Calculated properties

fluorinated ZnO(10-10) (wurtzite) with F at 11.9 per nm², surface Zn atom (bonded to 2 F and O, and to Cl of the adsorbate; 1.4 Å below the adsorbate-free surface's top heavy atom) beside intact adsorbed HfCl4, adsorbate coverage of 0.75 per nm² by r2SCAN on r2SCAN+rVV10 geometries (remark: the surface is metastable, as it has a lower form; at best metastable, as a reacted form is lower; a bond of the surface opens) → ground-state partial charge on Zn from Bader analysis 1.39 e, Zn Bader charge (core-hole state, incl. hole charge) 1.97 e
zinc-blende ZnSe, nearest-neighbor Va_Se–Va_Zn pair, charge -2, atom: Zn with 3 Se at 2.55 to 2.61 Å and 2 Zn at 2.89 Å, 1.8 Å from the defect by r2SCAN meta-GGA → ground-state q_Bader(Zn) 0.57 e, Δq_Bader(Zn) relative to the pristine bulk -0.23 e